DFT results

At the PBE0-D3(BJ) on r2SCAN+rVV10 geometries level, the reaction Si-O + HF → Si-F + H-O of one molecule with one Si-O bond in Si4O5N2 glass (scissile bond 1.65 Å, one site picked for low product energy, Si reaction center bound to 2 O and 2 N, departing O bound to 2 Si at 91° from the scissile bond) (remark: the same calculation in r2SCAN+rVV10 missed its lab check on reaction energies; a learned potential made the glass; the attacked bond doesn't fully break) shows a reaction energy ΔE referenced to the isolated molecule and the bare glass, negative if favorable of -1.49 eV. At the rev-vdW-DF2 level, H* + MoF6* → HF* + MoF5* on Si-terminated Mo3Si(110) (remark: this method puts whole depositions too far uphill) shows a reaction energy relative to isolated adsorbed species, without coadsorbate interactions of -0.26 eV. According to rev-vdW-DF2, the reaction SiH3F* → SiH2F* + H* on Co/Si-terminated CoSi(100) (remark: not checked against measurements) has a reaction energy relative to isolated adsorbed species, without coadsorbate interactions of -0.38 eV. According to rev-vdW-DF2//r2SCAN+rVV10, the reaction OH* + phenol → OPh* + H2O on amorphous Al2O3 with 7.2×10¹⁴ OH/cm² (surface cell area 1.11 nm²) (remark: not checked against measurements; one patch of a glass that a learned potential made; other bonds change too; the slab has a lower form) has a ΔE_rxn (separated reactants → separated products) of -0.47 eV and a desorption energy E_des of the gas-phase product of 0.16 eV.